r²SCAN run on LaP3O9·3H2O (P-6) finished: electronic permittivity = 2.53, ionic permittivity = 3.95, refractive index = 1.59, birefringence = 0.054, reflectance below the gap = 0.052, electronic polarisability = 19.4 Å³ per formula unit